## AlOCl/MoO₃ bilayer
r2SCAN+rVV10 results
E_b: 7.80 meV/Å²
interlayer distance: 3.00 Å
interface dipole: -0.00865 eV

## Pd(001) in contact with GeO₂(0001) (quartz type)
r2SCAN+rVV10 with HSE06 band edges results
Schottky barrier to the conduction band: 0.533 eV

## ThRh₃(110)/PdGe(111) junction
r2SCAN+rVV10 results
interfacial work of separation: 4.00 J m-2
minimum interfacial distance: 2.32 Å
contact potential difference (CPD): -0.438 eV

## RbTmS₂(101̄4)/AlN(112̄0) junction
r2SCAN+rVV10 results
interfacial work of separation: 0.884 J m-2
minimum interfacial distance: 2.29 Å
interface dipole: -1.09 eV